Calculated properties

Task: estimate the r2SCAN+rVV10 with HSE06 band edges result for S vacancy in GaS (space group R-3m).
Answer: unpaired electrons (charge 0) 0.00, unpaired electrons (charge -1) 1 and unpaired electrons (charge -2) 0.00

Task: estimate the r2SCAN with HSE06 band edges result for Pr on Sr's site in Sr2MgMoO6 (space group I4/m) (in the growth that favours it most) (remark: further charges may be stable; Its formation energy is below zero at every Fermi level, so either the crystal takes up this defect in bulk, or a competing phase that would limit it isn't listed).
Answer: formation energy with Fermi level at valence band top (charge +1) -3.12 eV and formation energy with Fermi level at valence band top (charge 0) -0.19 eV

Q: What does r2SCAN with HSE06 band edges give for Se on S's site in IrPS (space group P213) (in the growth that favours it most)?
A: The formation energy with Fermi level at valence band top (charge 0) is 0.23 eV.

Q: What does DFT-r2SCAN give for the (0 1 0) surface plane of Ca2S4Zr (space group Pbam, no. 55) (S termination above Zr, from the bulk band edges)?
A: The ionization energy is 6.22 eV.

Task: estimate the DD-RSH-CAM result for tin at the indium position (Sn_In) in BaIn2O4 (space group P21/m, no. 11) (at (0.84, 0.25, 0.89) on a 2e lattice site).
Answer: transition level above valence band (+1/0) 4.99 eV and transition level below conduction band (+1/0) 0.03 eV

Q: What does r2SCAN+U give for the (01-1) surface of Fe2B2O5 (space group P-1) (ending in O over Fe, from the bulk band edges)?
A: The ionization energy is 5.16 eV.

Q: What does DFT-HSE06 give for a tellurium vacancy defect (Vac_Te) in LaTe3Y (space group Cmcm, no. 63) (on the 8f position with (x, y, z) = (0, 0.35, 0.56)) (remark: further charges may be stable)?
A: The transition level above valence band (+2/+1) is 0.48 eV, the transition level below conduction band (+2/+1) is 0.09 eV, the transition level above valence band (+1/0) is 0.55 eV and the transition level below conduction band (+1/0) is 0.02 eV.

Task: estimate the r2SCAN+rVV10 with HSE06 band edges result for Bi vacancy in Bi2Te3 (space group C2/m) (site 4i at 0.02 0 0.29).
Answer: transition level above valence band (+1/-1) 0.39 eV, transition level below conduction band (+1/-1) 0.15 eV, transition level above valence band (-1/-3) 0.44 eV and transition level below conduction band (-1/-3) 0.10 eV

Task: estimate the DFT-HSE06 result for the (110) surface of C6H12Cl2GeSe2 (space group Cmc21) (ending in Cl over Cl, Ge, H, CH2, 2 H, H, C, CSe and H, from the bulk band edges).
Answer: electron affinity 2.88 eV

Q: What does DD-RSH-CAM give for magnesium at the indium position (Mg_In) in C3H3InO6 (space group P63, no. 173) (remark: further charges may be stable)?
A: The transition level above valence band (0/-1) is 3.13 eV and the transition level below conduction band (0/-1) is 6.81 eV.

Task: estimate the r2SCAN+U result for the (0 1 0) surface plane of CoNbO4 (space group C2/m, no. 12) (CoNbO4 termination above CoNbO4, from the bulk band edges).
Answer: electron affinity 4.70 eV

Task: estimate the r2SCAN+rVV10 result for the (130) surface of BaLaAgSe2S (space group Cmcm) (ending in Ag over BaS).
Answer: filled surface states above valence top 0.19 eV and tensile surface stress averaged over directions 0.6 N/m

Q: What does DFT-r2SCAN give for AlIn3O6 (space group R-3, no. 148)?
A: The calculated band gap is 2.37 eV.

Q: What does r2SCAN+rVV10 give for the Ba–Sb exchange defect in BaO4Sb2 (space group C2/m, no. 12) (charge: 0)?
A: The energy to exchange two nearby atoms is 1.53 eV.

Task: estimate the DFT-r2SCAN result for the (1 1 1) surface plane of quaternary Heusler CoCrFeGa (space group F-43m, no. 216) (Ga termination above Co).
Answer: work function 4.45 eV

Q: What does DFT-r2SCAN give for the (10-11) surface plane of AsSc2Se (space group P63/mmc, no. 194) (Se termination above Sc and As)?
A: The work function is 3.71 eV.